Calculated properties

DFT (r2SCAN) gives orthorhombic As<sub>4</sub>Ni<sub>6</sub>P<sub>2</sub>Sr<sub>3</sub> in Immm, orthorhombic an ε<sub>2</sub> at 3 eV excluding the intraband (Drude) term of 6.1 and an ε<sub>2</sub> at 5 eV excluding the intraband (Drude) term of 6.8.
DFT (r2SCAN) gives YPd5Sn in P4/mmm an ε<sub>2</sub> at 0.5 eV excluding the intraband (Drude) term of 6.0, an ε<sub>2</sub> at 0.75 eV excluding the intraband (Drude) term of 13, an ε<sub>2</sub> at 1 eV excluding the intraband (Drude) term of 21, an ε<sub>2</sub> at 1.25 eV excluding the intraband (Drude) term of 23, an ε<sub>2</sub> at 1.5 eV excluding the intraband (Drude) term of 30 and an ε<sub>2</sub> at 2 eV excluding the intraband (Drude) term of 28.
DFT (r2SCAN) predicts that NiPdAu2 in P4/mmm has an ε<sub>2</sub> at 0.5 eV excluding the intraband (Drude) term of 148, an ε<sub>2</sub> at 0.75 eV excluding the intraband (Drude) term of 82, an ε<sub>2</sub> at 1 eV excluding the intraband (Drude) term of 49, an ε<sub>2</sub> at 1.25 eV excluding the intraband (Drude) term of 35, an ε<sub>2</sub> at 1.5 eV excluding the intraband (Drude) term of 26 and an ε<sub>2</sub> at 2 eV excluding the intraband (Drude) term of 17.
DFT (r2SCAN) gives cubic MnPbRh<sub>2</sub> in Fm-3m, cubic an ε<sub>2</sub> at 0.5 eV excluding the intraband (Drude) term of 28, an ε<sub>2</sub> at 0.75 eV excluding the intraband (Drude) term of 24, an ε<sub>2</sub> at 1 eV excluding the intraband (Drude) term of 17, an ε<sub>2</sub> at 1.25 eV excluding the intraband (Drude) term of 17, an ε<sub>2</sub> at 1.5 eV excluding the intraband (Drude) term of 19 and an ε<sub>2</sub> at 2 eV excluding the intraband (Drude) term of 16.